Simulation summary

rhombohedral NiTiO3 [R3c, #161], -2% biaxial strain in the (0001) plane by r²SCAN => maximum spin magnetic moment on a single atom 1.580 μB, energy difference ΔE with respect to the unstrained lattice 9.113 meV/atom, half-trace of the in-plane stress tensor (compression negative) -7.082 GPa; vs observed: unstrained NiTiO3 (trigonal, R-3): ordered moment = 2.2 μB (for Ni, 4.2 K)
cubic Cs2RuCl6 [Fm-3m, #225] by TPSS => maximum spin magnetic moment on a single atom 1.283 μB
monoclinic CoZn3O4 [Pm, #6] by LDA => maximum spin magnetic moment on a single atom 2.390 μB
FeAu2SiS4, sheet by PBEsol => maximum spin magnetic moment on a single atom 3.118 μB
hexagonal Nb2VNi9 [P6_3mc, #186] by PBE => maximum spin magnetic moment on a single atom 1.580 μB
Co22InB6 [Fm-3m] by PBE => maximum spin magnetic moment on a single atom 1.970 μB
monoclinic Cu2CoMn3O8 [P2/c, #13] by r²SCAN => maximum spin magnetic moment on a single atom 3.760 μB
AgCoNiF6 [P42nm] by PBE+U => maximum spin magnetic moment on a single atom 2.920 μB
rhombohedral Mo3IrO8 [R-3, #148] by HSE06 => maximum spin magnetic moment on a single atom 1.105 μB
Ba2CaIrO6 [Fm-3m] by WC (remark: not the ground state) => maximum spin magnetic moment on a single atom 1.170 μB
cubic BaMnWSnO6 [F-43m, #216] by PBEsol => maximum spin magnetic moment on a single atom 4.144 μB
tetragonal MgFe2O4 [I4_1/amd, #141], -0.8% uniaxial strain along [100] by WC => maximum spin magnetic moment on a single atom 3.857 μB; vs observed: MgFe2O4 (spinel, Fd-3m): ordered moment = 2.48 μB (for Fe, Fe3+ on octahedral B site, 14 mol% Mg on A sites, neutron diffraction)